DFT results

- Pt6Al3Ge2Si in P21, (302) surface: PBEsol specific surface energy 1.56 J m-2
- S4 Te2 W3 in C2, #5: HSE06 computed energy gap 1.43 eV